Formula & Theory & Closest atomic contact across the interface [Å] & Dipole potential step across the interface [eV] \\
\hline
film of FeRh(100) on MgRh$_{2}$O$_{4}$(100) & r2SCAN+rVV10 & 1.83 & -1.82 \\